Simulation summary

[DFT-HSE06] Ba2Pd2TeSeO12 (C2), on the lattice of Ca2Pd2TeSeO12: theoretical band gap = 3.38 eV
[DFT-PBEsol] TaNb2Si2 (P4/mbm): theoretical band gap = 0.00 eV
[DFT-PBEsol] ordered Al0.5Ga1.5Sn2O7 (P1), at the lattice parameters of AlGa3Ge4O14 (remark: doubtful: a control may not isolate what it is meant to, or may not be quite as described): theoretical band gap = 1.26 eV
[DFT (LDA)] ordered Al0.25Ga0.75SBr (Cm): theoretical band gap = 2.04 eV
[TPSS] gamma titanium aluminide, uniaxially strained by +0.5% along [001]: theoretical band gap = 0.00 eV; vs experiment: unstrained TiAl (phase not stated): band gap 0 eV (metallic, no gap)
[DFT-r2SCAN] CuHg2GaSe3S (Cm), ordered Cm structure with 50% unlike-atom pairs: theoretical band gap = 0.00 eV
[DFT-PBEsol] Rb2GeBr2I2 (I4/mmm), +2% (001) biaxial strain, out-of-plane dimension fixed: theoretical band gap = 1.17 eV
[DFT-r2SCAN] HfPd2In (P4/mmm), +0.8% biaxial strain in the (001) plane: theoretical band gap = 0.00 eV; vs experiment: unstrained HfPd2In (Heusler, Fm-3m): band gap 0 eV (a metal, no gap)